DFT results

ZnNaSb (space group Pnma, orthorhombic), (100)-oriented surface
functional: r²SCAN
γ_surf: 0.35 J/m²

SnCu2Li (space group Pmmn, orthorhombic), (211)-oriented surface
functional: r²SCAN
work function: 4.08 eV

RhCoZnO4 (space group Imma, orthorhombic)
functional: r²SCAN
ΔHf: -1.31 eV atom⁻¹

CaTiTeO6 (space group P312)
functional: HSE06
calculated direct band gap: 4.71 eV
bandgap calculated with spin–orbit coupling (SOC): 4.40 eV
density: 4.48 g/cm³
energy above the convex hull of competing phases: -26 meV atom⁻¹

zinc-blende BeS (space group F-43m)
functional: r²SCAN
V/N: 14.4 Å³/atom

Cu5AlTe4 (space group I-42m)
functional: r2SCAN+rVV10
V/N: 22.1 Å³/atom

BiZnSb (space group P4_12_12, tetragonal), temperature: 300
functional: r²SCAN
phonon thermal conductivity along the c axis at room temperature from r2SCAN Boltzmann transport calculations: 3.11 W m⁻¹ K⁻¹

AgMnLi (space group P4/nmm, tetragonal)
functional: r²SCAN
bulk modulus K: 46 GPa

WBa3N4 (space group I-43m, cubic)
functional: HSE06
calculated direct band gap: 2.80 eV

MoInScO6 (space group Pbcn, orthorhombic)
functional: r²SCAN
magnetic moment: 0.00 Bohr magnetons per atom

AuAgBr2 (space group C2/m, monoclinic)
functional: HSEsol
remark: without LO-TO splitting
highest optical phonon frequency at Γ: 239 1/cm

Co2MoZr2 (space group Immm, orthorhombic)
functional: r²SCAN
density: 8.03 g/cm³
energy above the convex hull of competing phases: 169 meV atom⁻¹
cohesive energy (E_coh): 5.38 eV atom⁻¹
D(EF): 1.17 per eV per atom

In3SeS3 (space group R3m)
functional: r2SCAN+rVV10
bulk modulus K: 43 GPa

Ru3W (space group P6_3/mmc, hexagonal)
functional: r2SCAN, Reuss's bound at 300 K
Reuss bulk modulus KR at room temperature (r2SCAN): 322.6 GPa

Mo3NaN4 (space group R3m, rhombohedral)
functional: PBEsol
V/N: 10.3 Å³/atom

AgGeS (space group P-3m1, trigonal)
functional: HSEsol
ΔHf: -0.12 eV atom⁻¹